Ni6MnTiSc4 [P-3m1, trigonal] by DFT (PBEsol) => density of states N(E) averaged over approximately EF ± 0.4 eV 0.885 states/eV per atom, spin polarization near EF -8.30 %, largest local spin magnetic moment μ_spin 2.619 μ_B